Within r²SCAN, TaNbW2B4 (space group Pmm2) is found to have a ΔEf of -0.64 eV/atom.

Within r2SCAN+rVV10, Rb3BrCl2 (space group Immm, orthorhombic) is found to have a ΔEf of -2.17 eV/atom.

CaMnCoAs2 (calcium manganese cobalt arsenide) (space group Cm, monoclinic) was studied in r²SCAN, where its ΔEf equals -0.67 eV/atom.

Within r²SCAN, intermetallic KSn2 (space group P63/mmc, hexagonal) is found to have a ΔEf of -0.21 eV/atom.

Within r²SCAN, Zr5NiSb3 (zirconium nickel antimonide) (space group P63/mcm, hexagonal) is found to have a ΔEf of -0.80 eV/atom.

Within r²SCAN, BaHf4(PO4)6 (space group R-3, rhombohedral) is found to have a ΔEf of -3.06 eV/atom.

Within r²SCAN, BaCu9Si4 (barium copper silicide) (space group I4/mcm, tetragonal) is found to have a ΔEf of -0.22 eV/atom.

CmBr2Cl (space group Pm, monoclinic) was studied in r2SCAN+rVV10, where its ΔEf equals -2.24 eV/atom.

Within r2SCAN+rVV10, PmSeCl (space group P21/m, monoclinic) is found to have a ΔEf of -2.44 eV/atom.

CaYO2Cl (space group C2/m, monoclinic) was studied in r²SCAN, where its ΔEf equals -3.38 eV/atom.

Mn4Sb3 (manganese antimonide) (space group C2/m, monoclinic) was studied in r²SCAN, where its ΔEf equals -0.17 eV/atom.

YAgSnSe3 (yttrium silver tin selenide) (space group Cmcm, orthorhombic) was studied in r²SCAN, where its ΔEf equals -1.02 eV/atom.